Computed values

As1 Cs2 Cu1 Se4 in Fddd / HSE06 / calculated band gap: 1.37 eV